Computed values

r²SCAN+rVV10 run on SnAg2TeSe2 [Cmc21, No. 36] finished: modulus of rigidity (G) = 11 GPa, modulus of elasticity = 30 GPa